First-principles data

At the MACE-MPA-0 (machine-learned potential) level, Sr<sub>4</sub>ZnTl (space group P4/mmm) shows a formation energy of -0.22 eV per atom.